{"compound": "bare Ge(100) showing the p(2×2) buckled-dimer structure", "system": "reaction SiCl4 → SiCl3* + Cl* (dissociative adsorption), 1.28 nm² cell", "method": "transition-state theory on HSE06-D3(BJ)//r²SCAN+rVV10", "remark": "r2SCAN+rVV10 missed its lab check on barriers", "base-10 logarithm of the rate constant (s⁻¹) at 300 °C, with the adsorbed state as the initial state": 8.4, "base-10 logarithm of the rate constant (s⁻¹) at 400 °C, with the adsorbed state as the initial state": 8.9}
{"compound": "amorphous Si3N4 surface carrying 4.3 × 10¹⁴ NH2/cm² and 4.3 × 10¹⁴ NH/cm²", "system": "band of the Si-N stretch of NH bonded to two Si (mixed with the Si-N stretch of NH2 bonded to Si; one mode per cell) at the reacting site before the step N-H* + Hf(NMe2)4 → N-Hf(NMe2)3* + HNMe2, 1.2 nm² cell", "method": "r²SCAN+rVV10", "remark": "not checked against measurements; one small patch, and a learned potential made the glass", "infrared intensity I_⊥ (per cell, field perpendicular to the surface plane) [km/mol]": 2.5}
{"compound": "In-Ga-Zn oxide (amorphous, 2:1:1 metal atomic ratio)", "system": "O atom (bonded to 3 In and 1 Ga; to 2 In and 1 Ga without the defect; 3.37 Å from the defect) at an O vacancy with one H 3.7 Å away (charge -1; as H on metal; the missing O was bonded to 1 In, 1 Ga and 1 Zn; the metals nearest to the vacant site are In at 2.2 Å, In at 2.6 Å, Ga at 3.3 Å, Zn at 3.6 Å and Ga at 3.8 Å)", "method": "r²SCAN", "remark": "such values missed their lab check; a learned potential made the glass; it may ionize in a larger cell; metals trap two of the electrons, and in HSE06 such forms are almost never as stable as charge +1; includes a lasting rearrangement of the glass", "¹⁷O C_Q [MHz]": -3.34, "quadrupole asymmetry parameter η": 0.75}
{"compound": "Cl-substituted 2H-MoS2 (P63/mmc, 1% of S replaced, N_Cl = 3.7×10²⁰ cm⁻³)", "system": "bulk layered crystal, periodic array of neutral dopants, at the undoped r2SCAN+rVV10 lattice, site symmetry m, no spin-orbit coupling", "method": "TASK on r²SCAN+rVV10 geometries", "remark": "not checked against measurements; another form is close in energy, and other methods may prefer it", "calculated average energy of the next-to-lowest majority-spin dopant-induced band in the gap, from the valence band edge [eV]": 1.18, "calculated bottom of the second-lowest majority-spin impurity band in the gap above the valence band edge [eV]": 1.12, "calculated E_top − E_VBM of the second-lowest majority-spin impurity band in the gap [eV]": 1.24, "filling fraction of the second-lowest in-gap impurity band in the majority-spin channel [%]": 0.0, "Cl-projected weight of the second-lowest majority-spin impurity band within the bandgap [%]": 4, "contribution from atoms neighbouring the Cl impurity to the second-lowest-lying majority-spin defect band in the gap [%]": 44}
{"compound": "amorphous Ga-Zn mixed oxide with a molar Ga-to-Zn ratio of 1:2", "system": "Zn atom (bonded to 4 O; 2.61 Å from the defect) at an O vacancy (charge +2; the missing O was bonded to 1 Ga and 2 Zn; nearest metals Ga at 1.9 Å, Zn at 2.6 Å, Zn at 3.0 Å, Ga at 3.0 Å and Zn at 3.6 Å)", "method": "HSE06 on r²SCAN geometries", "remark": "such values missed their lab check; a learned potential made the glass", "nuclear quadrupole coupling constant C_Q of ⁶⁷Zn [MHz]": -37.0}
{"compound": "cubic Y2O3", "space_group": "Ia-3", "system": "Cu on Y's site, charge -2, on the Y site with 6 O at 2.25 to 2.33 Å", "method": "r²SCAN", "remark": "such values missed their lab check", "ΔE_B(O 1s) w.r.t. perfect bulk (initial-state approx., 1 atom, 2.0 Å from defect center) [eV]": -0.30, "ΔE_B(O 1s) w.r.t. perfect bulk (initial-state approx., 1 atom, 2.1 Å from defect center) [eV]": -0.29, "ΔE_B(O 1s) w.r.t. perfect bulk (initial-state approx., 1 atom, 2.4 Å from defect center) [eV]": -1.03, "ΔE_B(O 1s) w.r.t. perfect bulk (initial-state approx., 1 atom, 2.6 Å from defect center) [eV]": -0.96, "ΔE_B(O 1s) w.r.t. perfect bulk (initial-state approx., 1 atom, 3.0 Å from defect center) [eV]": -1.09, "ΔE_B(O 1s) w.r.t. perfect bulk (initial-state approx., 1 atom, 3.1 Å from defect center) [eV]": -1.25}
{"compound": "gas-phase dissociative ionization e⁻ + Zr(OMe)4(PH3) → Zr(OMe)4⁺ + PH3 + 2 e⁻", "method": "B2GP-PLYP-D3(BJ)//ωB97X-D3(BJ)", "remark": "not checked against measurements", "thermochemical threshold E_th(0 K) [eV]": 9.20}
{"compound": "first intermediate in the aqueous cleavage of the B-O bond of B(OH)F-OSi(OH)3 (a cluster model of borosilicate glass) by HF with HCl", "system": "3 further explicit waters, etchant at 1 mol/L, its parts already together, associative path; at this point: adduct", "method": "ωB97M-V/SMD//B3LYP-D4", "Wiberg bond order (WBO) of the boron–oxygen bond to the leaving group": 0.79, "intrinsic atomic orbital (IAO) charge on the B center [e]": 1.02, "leaving O atom charge (IAO) [e]": -0.91}
{"compound": "cyclo[CCHCHCHCH] on the Sc/Si-terminated ScSi(010) surface (c < a < b setting)", "method": "rev-vdW-DF2", "remark": "this method missed its lab check", "formation energy (reference species: CH4(g), H2(g)) [eV]": 4.79}
{"compound": "hydroxylated monoclinic HfO2(001) slab carrying 7.6 bridging OH groups per square nanometer", "system": "band of the antisymmetric Hf-O stretch of O bonded to two Hf and Mo (mixed with the skeletal bend at Mo bonded to Cl and five O; skeletal bend at Hf bonded to seven O; one mode per cell) at the reacting site before the step O-H* + O-MoO2Cl* → (O)2MoO2* + HCl (earlier: MoO2Cl2 binds at O-H and loses Cl as HCl), 1.1 nm² cell", "method": "r²SCAN+rVV10", "remark": "less sure, as it couples to atoms that were held", "weight of the assigned motion in the band [%]": 23}
{"compound": "bare amorphous InGaZnO4", "system": "reaction AlMe2(OiPr) → AlMe(OiPr)* + Me* (dissociative adsorption), 1.16 nm² cell", "method": "r²SCAN+rVV10", "remark": "one patch of a glass that a learned potential made", "zero-point correction to the barrier height measured from the adsorbed reactants [eV]": 0.01, "ΔZPE (separated reactants → transition state) [eV]": 0.04, "vibrational zero-point contribution to the adsorption energy ΔE_ads in the pre-reaction complex [eV]": 0.03, "ΔZPE_rxn (separated reactants → product) [eV]": 0.06}
{"compound": "Ru at the [001] Σ17 (410) symmetric tilt GB in fcc Cu", "system": "substituting for Cu, 1.26 solute atoms per nm²", "method": "GGA-PBEsol", "remark": "the functionals differ on the solute's moment", "magnetic moment of the Ru impurity [μ_B]": 0.00}
{"compound": "cubic BaF2", "space_group": "Fm-3m", "system": "fluorite-type structure, in shear on (001) along [100], other stresses relaxed", "method": "r²SCAN", "remark": "this method missed its lab check; in r2SCAN an instability sets in before the peak", "theoretical shear strength at the first true-stress peak [GPa]": 7.91, "theoretical strength as a fraction of the shear modulus (τ_th/μ)": 0.300}
{"compound": "amorphous Ga-Zn oxide (Ga:Zn = 1:1)", "system": "O atom (bonded to 1 Ga and 2 Zn; 3.26 Å from the defect) at an O vacancy holding one H (charge -1; as H on metal; the missing O was bonded to 1 Ga and 3 Zn; nearest metals Zn at 1.7 Å, Ga at 1.7 Å, Zn at 1.8 Å, Zn at 2.1 Å and Zn at 3.7 Å)", "method": "r²SCAN", "remark": "such values missed their lab check; a learned potential made the glass; it may ionize in a larger cell; metals trap two of the electrons", "¹⁷O C_Q [MHz]": 2.25, "quadrupole asymmetry parameter η": 0.67}
{"compound": "monoclinic Ga2O3", "system": "N incorporated on the O sublattice next to a native Ga interstitial (N_O–Ga_i), charge +1, spin 1/2, on the O site with 3 Ga at a mean 1.87 Å, about Cs symmetry, nucleus: Ga with 4 O at 1.85 to 2.14 Å and 1 Ga at 2.52 Å, part of the defect, 2.52 Å from the atom with the most spin", "method": "PBEsol on HSE06 geometries", "remark": "this charge is never the stable one; the isotropic part lacks core polarization", "isotropic hyperfine parameter a(⁶⁹Ga) [MHz]": 1036, "anisotropic part (A∥ − a_iso)/2 of the ⁶⁹Ga hyperfine interaction [MHz]": 36.3}
{"compound": "c-Si", "system": "substitutional Pt atom next to a substitutional Se atom (Pt_Si–Se_Si), net spin 0 μB at charge +2 and 1 μB at charge +1", "method": "DD-r²SCAN + one-dimensional multiphonon theory with HSE06 coupling", "remark": "such values missed their lab check badly, and real capture can be far faster", "direct nonradiative multiphonon hole capture cross section at room temperature, initial charge state +1 [cm²]": 1.7e-16}
{"compound": "pristine Mo(110)", "system": "C atom (bonded to O and S, and to 2 Mo of the surface) of intact adsorbed COS, coverage 0.89 per nm²", "method": "r²SCAN+rVV10", "remark": "partly dissociated, with a bond stretched by over 18%; at best metastable, as a reacted form is lower", "C-O bond distance [angstrom]": 1.35, "C-S bond distance [angstrom]": 1.86, "smallest r(C–Mo) to a substrate atom [angstrom]": 2.11, "longest C–Mo bond length to the surface [angstrom]": 2.18, "z coordinate relative to the highest non-hydrogen atom of the slab without adsorbate [angstrom]": 1.5}
{"compound": "α-cristobalite SiO2(101) with 4.9 single silanols per nm²", "system": "band of the antisymmetric C-H stretch of CH3 bonded to N (the lower in wavenumber of 2 such; 6 modes per cell) at the reacting site after the step Ge-O-H* + Hf(NMe2)4 → Ge-O-Hf(NMe2)3* + HNMe2 (earlier: GeCl4 binds at O-H and loses Cl as HCl, then H2O replaces the grafted group's Cl with OH, releasing HCl (three times)), 1.6 nm² cell", "method": "GGA-PBEsol", "remark": "such values missed their lab check in r2SCAN+rVV10; the product may have lower forms", "intensity-weighted ⟨ν̃_harm⟩ [cm^-1]": 2912}
{"compound": "bare Co(0001)", "system": "band of the antisymmetric Co-O stretch of O bonded to three Co (2 modes per cell) at the reacting site after the step MoO2Cl2 → MoOCl2* + O*, 0.8 nm² cell", "method": "rev-vdW-DF2", "remark": "the product may have lower forms", "mean bond length ⟨r⟩ of the stretching bonds [angstrom]": 1.852}
{"compound": "initially clean (1-102) facet of α-phase Al2O3 with HBr adsorbed to a surface density of 8.2 × 10¹⁴ molecules/cm²", "system": "1.22 nm² cell", "method": "r²SCAN+rVV10", "remark": "a rebuilt layer, which a real surface needn't reach", "broken backbonds per supercell": 8}
{"compound": "In-Ga-Zn oxide (amorphous, 1:4:1 metal atomic ratio)", "system": "O atom (bonded to 3 Ga; to 1 In and 2 Ga without the defect; 2.35 Å from the defect) at interstitial H (charge -1; as H on metal; nearest metals In at 1.9 Å, Ga at 1.9 Å, Zn at 2.6 Å, Ga at 2.8 Å and Zn at 3.1 Å)", "method": "r²SCAN", "remark": "not checked against measurements; a learned potential made the glass; usually not the lowest form at this charge; includes a lasting rearrangement of the glass; without the cell's charged background, about 0.2 eV higher per unit of positive charge; with the core hole its sign may differ", "initial-state ΔBE(O 1s) vs. the O mean in the defect-free film [eV]": 0.45, "defect-induced initial-state shift in the O 1s binding energy of the same atom [eV]": -0.12}
{"compound": "α-PbO2-type TiO2 with 4 Sb for Ti and 1 Ti vacancy in 16 formula units", "system": "lowest arrangement found, stress-free, space group C2", "method": "r²SCAN+rVV10", "remark": "not checked against measurements; the α-PbO2-type cell's phonons weren't tested", "average Ti bond length [angstrom]": 1.931, "effective CN of Ti atoms": 5.2, "average Sb bond length [angstrom]": 1.982, "effective CN of Sb atoms": 5.9}
{"compound": "amorphous SiO2 film with TiN(001) top and bottom electrodes and 1.7 × 10¹⁴ cm⁻² of extra oxygen", "system": "N atom (bonded to 4 Ti at 1.95 to 2.08 Å; 2.2 Å from the defect's centre; in the electrode's outer plane) at a Ti vacancy (in the electrode's outer plane) in a stack", "method": "r²SCAN ΔSCF", "remark": "atoms' shifts narrowly missed their lab check; one small model of the interface", "XPS binding-energy shift of N 1s from the same atom's defect-free value [eV]": -0.68}
{"compound": "monoclinic ZrO2", "system": "Ag incorporated on the Zr sublattice (Ag_Zr), charge +1, atom: O with 3 Zr at 2.07 to 2.14 Å, 2.8 Å from the defect", "method": "r²SCAN", "remark": "metastable, as the same atoms form a lower defect; the ground state's spin is unsure", "ground-state partial charge on oxygen from Bader analysis [e]": -1.29, "change in O Bader charge relative to the perfect crystal [e]": 0.07}
{"compound": "the aqueous cleavage of the Si-C bond of SiF3-CH2SiH3 (a cluster model of SiC or SiCO) by NH2O⁻", "system": "3 further explicit waters, etchant at 1 mol/L, associative path", "method": "ωB97M-V/C-PCM//B3LYP-D4", "remark": "this method missed its lab check; the change with temperature is unreliable", "base-10 logarithm of the per-bond Eyring rate in s⁻¹ at 80 °C and an etchant concentration of 1 mol L⁻¹": -8.2}
{"compound": "In-Ga-Zn oxide (amorphous, 3:1:1 metal atomic ratio)", "system": "In atom (neighbours O at 2.12, 2.17, 2.17, 2.21 and 2.36 Å; H at 1.92 Å; nearest metal In at 3.14 Å; 1.92 Å from the defect) at an O vacancy holding one H (charge +1; as H on metal; the missing O was bonded to 3 In and 1 Zn; nearest metals In at 2.1 Å, In at 2.2 Å, Zn at 2.6 Å, In at 2.7 Å and Zn at 2.9 Å)", "method": "HSE06 ΔSCF on r²SCAN geometries", "remark": "not checked against measurements; a learned potential made the glass; without the cell's charged background, about 0.2 eV higher per unit of positive charge", "In 3d XPS binding energy shift vs. the mean over In atoms in the defect-free film [eV]": 0.08}
{"compound": "an O vacancy with added F near the interface of amorphous Al2O3 on amorphous SiO2", "system": "1.2 Å into the amorphous Al2O3 from interface 2", "method": "HISS", "remark": "one site in one model; not checked against measurements", "energy gain on capture of a free F atom (positive if bound) without change of the charge state +1 [eV]": 6.87, "energy released on binding a free F atom, with the Fermi level at the conduction-band minimum of amorphous Al2O3 [eV]": 2.55}
{"compound": "cubic ZrC", "space_group": "Fm-3m", "system": "vacancy-assisted Sc migration, on Zr's site, paired with a vacancy of Zr", "method": "r²SCAN", "remark": "not checked against measurements", "solute–vacancy binding energy (positive = attractive) [eV]": 0.62}
{"compound": "In-Ga-Zn oxide (amorphous, 2:3:1 metal atomic ratio)", "system": "Zn atom (bonded to 5 O at 1.99 to 2.23 Å), defect-free, quenched sample 7", "method": "HSE06 on r²SCAN geometries", "remark": "such values missed their lab check; a learned potential made the glass", "nuclear quadrupole coupling constant C_Q of ⁶⁷Zn [MHz]": 11.1}
{"compound": "amorphous In-Ga-Zn oxide (In:Ga:Zn = 1:1:4)", "system": "Zn atom (bonded to 4 O; 3.74 Å from the defect) at an O vacancy holding one H (charge -1; as H on metal; the missing O was bonded to 1 In, 1 Ga and 2 Zn; nearest metals Ga at 1.9 Å, Zn at 2.1 Å, In at 2.4 Å, Zn at 2.6 Å and In at 3.3 Å)", "method": "LAK on r²SCAN geometries", "remark": "such values missed their lab check; a learned potential made the glass; it may ionize in a larger cell; metals trap two of the electrons, and in HSE06 such forms are almost never as stable as charge +1", "nuclear quadrupole coupling constant C_Q of ⁶⁷Zn [MHz]": 16.2}
{"compound": "wurtzite GaN", "system": "Ca incorporated on the Ga sublattice next to Mn incorporated on the Ga sublattice (Ca_Ga–Mn_Ga), charge +1, spin 1, about Cs symmetry, nucleus: Ga with 4 N at 1.91 to 2.02 Å, 3.25 Å from the atom with the most spin, mean of 2 alike", "method": "HSE", "remark": "the isotropic part lacks core polarization", "⁶⁹Ga A-tensor eigenvalue of least magnitude [MHz]": 22.4, "middle principal value of A(⁶⁹Ga) by magnitude [MHz]": 22.7, "largest-magnitude principal value of the ⁶⁹Ga hyperfine tensor [MHz]": 28.7}
{"compound": "3C-SiC", "system": "B incorporated on the C sublattice next to B incorporated on the Si sublattice (B_C–B_Si), 3C polytype, charge +1, spin 1/2, about Cs symmetry, nucleus: Si with 3 C at 1.87 to 1.90 Å and 1 B at 1.93 Å, 1.93 Å from the atom with the most spin", "method": "HSE", "remark": "probably depends on the cell's size; the isotropic part lacks core polarization", "Si-29 contact hyperfine constant [MHz]": 17.4, "anisotropic HF interaction constant b for ²⁹Si (defined by A∥ = a + 2b) [MHz]": 0.62}